* CaAl4(100) [I4/mmm], 10.7 Å thick layer: r2SCAN+D4 density of states within about 0.2 eV of the Fermi level 0.307 states/eV per atom
* NbCrN(110) [P4/nmm], 4.2 Å thick layer: DFT (PBEsol) surface energy 2.24 J/m²